DFT results

r²SCAN predicts that Pd4SnSi [Pnma] has a volume of 15.7 Å³/atom.
r2SCAN+rVV10 gives Rb3Dy3NpS8 [R-3m] a volume of 28.6 Å³/atom.
r²SCAN gives Sc3GeTe2 [C2/c] a volume of 24.0 Å³/atom.
r²SCAN predicts that EuPaO4 [R-3m] has a volume of 13.3 Å³/atom.
r2SCAN+rVV10 gives Tm6CoBi2 [P-62m] a volume of 25.9 Å³/atom.
r2SCAN+U gives CuPd2O4 [Fd-3m] a volume of 11.5 Å³/atom.
r²SCAN predicts that TaNiRuIr [Pmmm] has a volume of 13.8 Å³/atom.
r²SCAN predicts that Sc12MgIn3 [P4/mmm] has a volume of 23.5 Å³/atom.
r2SCAN+rVV10 gives Y4PtTeSe2 [P2/m] a volume of 25.5 Å³/atom.
r²SCAN predicts that Rb4SrNp3O12 [Im-3m] has a volume of 16.5 Å³/atom.
r²SCAN gives La2Rh3IrP4 [P-4m2] a volume of 16.9 Å³/atom.
r²SCAN predicts that Hf2NbZn6 [P6/mmm] has a volume of 16.1 Å³/atom.
r²SCAN gives La2PtZn4Ga3 [P-4m2] a volume of 19.4 Å³/atom.
r2SCAN+rVV10 predicts that Sn6TeSe2S3 [C2/m] has a volume of 26.8 Å³/atom.
r²SCAN predicts that GdIrIn [P-62m] has a volume of 21.6 Å³/atom.
r²SCAN predicts that YCu3Te3 [R-3] has a volume of 23.9 Å³/atom.